Calculated properties

Compound	Case	Method	Remark	¹¹⁵In NMR quadrupolar coupling parameter C_Q [MHz]
amorphous InGaZnO4 cooled from the melt at 3 K/ps	In atom (bonded to 6 O at 2.11 to 2.43 Å), quenched structure 4, no defects	LAK on r2SCAN geometries	such values missed their lab check, which had only other elements; a learned potential made the glass	95